compound, symmetry, theory, calculated maximum bandgap in the neighbourhood of the Fermi energy [eV], calculated E_LUMO − E_HOMO [eV]
cesium gold zinc selenide (CsAuZnSe₂), Cmme, DFT-HSE06, 2.737, 2.737